Simulation summary

[HISS] near-interfacial O_i defect in a SiO2/Si3N4 stack, amorphous SiO2 layer, 0.5 Å away from interface 2, bonded to 2 silicon atom(s) when the charge is +2 and 2 when it is -2 (remark: one site in one model; includes a wider rearrangement of the stack; the defect moves or rebonds away from this site; not converged with the cell's size; the same calculation in HSE06 missed its lab check): defect level (+2/+1) above EV of a-Si3N4 = 0.43 eV